{"compound": "SiH3(NMe2) adsorbed on fluorinated wurtzite ZnO(10-10), with 11.9 F per nm²", "system": "coverage 0.75 per nm², intact", "method": "HSE06-D3//r²SCAN+rVV10", "remark": "not checked against measurements; the surface is metastable, as it has a lower form; at best metastable, as a reacted form is lower in r2SCAN+rVV10; a bond of the surface opens", "E_slab+ads − E_slab − E_ads,free [eV]": -1.32}
{"compound": "dissociation step CCHCHCC(ad) → CHCHCC(ad) + C(ad) on β-Mo2N(001) with mixed Mo/N termination", "method": "optB88-vdW//rev-vdW-DF2", "remark": "the same calculation in rev-vdW-DF2 missed its lab check", "forward activation barrier from the adsorbed reactant [eV]": 0.94}
{"compound": "amorphous silicon nitride with 20 at.% incorporated H (SiN:H, simulated as Si44N62H26)", "system": "reaction Si-H + CH3OH → Si-OCH3 + H2 of one molecule with one Si-H bond, at one 1.48 Å bond picked for a low transition state, with the attacked Si bonded to 1 H and 3 N, and the leaving H to 1 Si, at the transition state", "method": "r²SCAN+rVV10", "remark": "the glass is a bond-switching model", "imaginary-mode wavenumber with the rest of the host held rigid [1/cm]": 914, "d(Si–H) between the attacked and leaving atoms [Å]": 1.81, "Si···O separation of the attacked centre and the guest molecule's O [Å]": 1.80, "d(O_molecule–H_transferred) [Å]": 1.10, "d(H_leaving–H_transferred) [Å]": 1.21}
{"compound": "Si(100)-(2×1) with one OH and one H on each dimer (OH all on the same side of the row) and adsorbed HfCl4", "system": "coverage 0.85 per nm², intact", "method": "r²SCAN+rVV10", "substrate deformation energy E_def,sub [eV]": 0.30, "adsorbate deformation energy [eV]": 0.72, "interaction energy of the deformed adsorbate and surface [eV]": -2.27, "nonlocal correlation contribution to the adsorption energy (dispersion) [eV]": -0.42, "change in zero-point vibrational energy on adsorption [eV]": 0.02, "harmonic wavenumber of the highest-frequency adsorbate mode [1/cm]": 368}
{"compound": "GaAs", "system": "Ga on the As site (GaAs), charge -1, spin 1/2, about C3v symmetry, nucleus: As with 4 Ga at 2.45 to 2.46 Å, 4.1 Å from the atom with the most spin, mean of 3 alike", "method": "HSE", "remark": "the isotropic part lacks core polarization; in a test radical the isotropic part was over 25% off the all-electron value", "isotropic hyperfine coupling to arsenic-75 [MHz]": 37.3, "b(⁷⁵As) (anisotropic hf term, A∥ = a + 2b) [MHz]": 16.7}
{"compound": "SiH2Cl2 adsorbed on Sc/Si-terminated ScSi(010) (axes c < a < b)", "method": "r²SCAN+rVV10//rev-vdW-DF2", "remark": "the same calculation in rev-vdW-DF2 missed its lab check on binding energies; some starts fell apart, so it may be short-lived", "G_ads (harmonic), 10 Pa, 200 °C [eV]": -1.21, "G_ads (harmonic), 10 Pa, 300 °C [eV]": -0.97, "G_ads (harmonic), 10 Pa, 400 °C [eV]": -0.74}
{"compound": "HfZrO4", "space_group": "Pc", "system": "Si on Hf's site next to interstitial H, polar orthorhombic phase, Hf and Zr in alternate (001) planes, charge +1, C1 symmetry, local vibrational mode: the highest of 2, mainly a stretch of O-H", "method": "PBEsol at r²SCAN's lattice", "remark": "the structure may be metastable in r2SCAN", "harmonic wavenumber [1/cm]": 3221}
{"compound": "amorphous In-Ga-Zn oxide (In:Ga:Zn = 1:3:2)", "system": "O atom (bonded to 1 In, 1 Ga and 1 Zn; 3.82 Å from the defect) at interstitial H (charge +1; as a hydroxyl; nearest metals Ga at 2.4 Å, Zn at 2.5 Å, Zn at 2.8 Å, Zn at 2.9 Å and Zn at 2.9 Å)", "method": "LAK on r²SCAN geometries", "remark": "such values missed their lab check; a learned potential made the glass", "¹⁷O quadrupolar coupling constant C_Q [MHz]": 5.08}
{"compound": "low-density a-InGaZnO4 model with ρ = 5.24 g·cm⁻³", "system": "In atom (bonded to 6 O; 3.59 Å from the defect) at an O vacancy (charge 0; the missing O was bonded to 2 In and 1 Ga; nearest metals In at 1.7 Å, In at 1.8 Å, Ga at 2.2 Å, Ga at 2.9 Å and In at 3.4 Å)", "method": "LAK on r²SCAN geometries", "remark": "such values missed their lab check, which had only other elements; a learned potential made the glass; the sign means little, as η is near 1", "¹¹⁵In nuclear quadrupole coupling constant (C_Q) [MHz]": 230}
{"compound": "GaN", "system": "substitutional F impurity at the N site neighboring a substitutional P impurity at the N site (FN–PN), charge +2", "method": "r²SCAN", "remark": "such values missed their lab check, which had only other elements", "initial-state Ga 2p BE shift vs. pristine bulk (one atom, 1.5 Å from defect center) [eV]": 1.66, "initial-state Ga 2p BE shift vs. pristine bulk (one atom, 2.4 Å from defect center) [eV]": 0.94, "initial-state Ga 2p core-level binding-energy shift relative to the perfect crystal, averaged over 2 atoms 2.7 Å from the defect center [eV]": 1.56, "initial-state Ga 2p core-level binding-energy shift relative to the perfect crystal, averaged over 2 atoms 3.4 Å from the defect center [eV]": 0.72, "initial-state Ga 2p BE shift vs. pristine bulk (one atom, 3.6 Å from defect center) [eV]": 1.46}
{"compound": "ZrO2 with the monoclinic P21/c structure and 12.5% cationic substitution by Ce", "system": "clamped to the polar phase's (001) plane at -2% biaxial strain, in its own lowest orientation, one quasi-random Zr28Ce4O64 cell", "method": "r²SCAN", "remark": "not checked against measurements; the monoclinic phase is strongly distorted", "shortest edge length of the pseudo-cubic unit cell [Å]": 5.021, "intermediate edge length of the pseudocubic cell [Å]": 5.217, "long-axis lattice parameter of the pseudocubic cell [Å]": 5.478}
{"compound": "electron-attachment-induced SH loss from gas-phase Ge(SH)3 giving Ge(SH)2⁻", "method": "CCSD(T)//ωB97X-D3(BJ)", "remark": "not checked against measurements", "thermochemical reaction threshold ΔE(0 K) [eV]": 0.37}
{"compound": "Mo", "space_group": "Im-3m", "system": "(411) surface, unreconstructed, vicinal to (211)", "experimental value": "Mo (bcc, Im-3m): work function 4.6 eV", "method": "r²SCAN+rVV10 on rescaled PBEsol geometries", "remark": "not checked against measurements", "work function φ [eV]": 3.91}
{"compound": "SiHI2_ad → SiI2_ad + H_ad on IrSi (011) (Si-terminated, axes b < a < c)", "method": "RPBE//rev-vdW-DF2", "remark": "not checked against measurements", "reaction energy for separately adsorbed reactants and products [eV]": -0.30}
{"compound": "(La, N) co-substituted perovskite SrTiO3 (1 La on Sr sites and 1 N on O sites per 8 formula units)", "system": "lowest arrangement found, stress-free, space group P1", "method": "r²SCAN+rVV10", "remark": "not checked against measurements", "effective number of nearest neighbors around La": 10.9, "maximum lanthanum offset with respect to its site in the ideal structure [Å]": 0.07, "average distance from Ti to its bonded neighbors [Å]": 1.956, "smallest nearest-neighbor distance around Ti [Å]": 1.881, "effective number of nearest neighbors around Ti": 5.9, "maximum titanium offset with respect to its site in the ideal structure [Å]": 0.10}
{"compound": "rearranged fluorinated β-Ga2O3(010) surface (terminal and bridging F) at an adsorbed HF coverage of 4.4 nm⁻²", "system": "1.37 nm² cell", "method": "HSE06//r²SCAN+rVV10", "remark": "a rebuilt layer, which a real surface needn't reach", "surface-modification-induced change in vacuum level relative to the electrostatic potential at the slab center [eV]": -1.33}